DFT results

Si–O bond-breaking reaction of the HF2⁻ anion with the silylated oxide or low-κ film model cluster SiH(CH3)2-OSiH3 in water, extra explicit waters: 3, etchant: 1 M, mechanism: associative; ωB97M-V/SMD//B3LYP-D4 (remark: this method missed its lab check); electronic energy of the reactant complex relative to the separated reactants: -28.1 kJ/mol; electronic energy of the first transition state relative to the separated reactants (Si-F forms): 29.2 kJ/mol; electronic energy of the intermediate relative to the separated reactants (adduct): -7.5 kJ/mol; electronic energy of the second transition state relative to the separated reactants (Si-O breaks and H transfer): 3.6 kJ/mol; electronic energy of the product complex relative to the separated reactants: -30.2 kJ/mol
splitting of the silicon–nitrogen bond of SiF2-NH in the SiF2NH(SiH2NH) ring, a molecular model of silicon nitride, on reaction with H3PO4 in water, extra explicit waters: 3, etchant: 1 M, mechanism: associative; ωB97M-V/SMD//B3LYP-D4 (remark: this method missed its lab check); electronic energy of the reactant complex relative to the separated reactants: -29.0 kJ/mol; electronic energy of the first intermediate relative to the separated reactants (adduct): -34.6 kJ/mol; electronic energy of the second transition state relative to the separated reactants (2 H transfers): -25.4 kJ/mol; electronic energy of the second intermediate relative to the separated reactants (adduct): -131.5 kJ/mol; electronic energy of the third transition state relative to the separated reactants (H transfer): -100.7 kJ/mol; electronic energy of the third intermediate relative to the separated reactants (adduct): -110.3 kJ/mol
Sn-N scission by HF at an oxidized Sn nitride surface (aqueous, cluster model SnF3-NHSn(OH)3), 3 additional explicit water molecules, 1 M etchant, pathway in which the metal first binds the incoming group; ωB97M-V/SMD//B3LYP-D4 (remark: this method missed its lab check; includes the metal's uptake of water; the metal may hold too few waters; forms with a further bridge, which can be much lower, were left out); electronic energy of the reactant complex relative to the separated reactants: -241.2 kJ/mol; electronic energy of the first transition state relative to the separated reactants (Sn-F forms and 2 H transfers): -172.8 kJ/mol; electronic energy of the intermediate relative to the separated reactants (with the bond whole and a new group other than water on the metal): -280.0 kJ/mol; electronic energy of the product complex relative to the separated reactants: -285.9 kJ/mol
aqueous-phase Ge–Si bond scission by HF + H3O⁺ in the SiGe model cluster GeH(SiH3)2-SiH3, 3 further explicit H2O molecules, [etchant] 1 M, preassociated, dissociative path; ωB97M-V/SMD//B3LYP-D4 (remark: this method missed its lab check); electronic energy of the reactant complex relative to the separated reactants: -21.1 kJ/mol; electronic energy of the first transition state relative to the separated reactants (Ge-Si breaks and 2 H transfers): 135.6 kJ/mol; electronic energy of the intermediate relative to the separated reactants (with the bond broken and nothing in its place): 82.8 kJ/mol; electronic energy of the second transition state relative to the separated reactants (Ge-F forms): 89.2 kJ/mol; electronic energy of the product complex relative to the separated reactants: -28.9 kJ/mol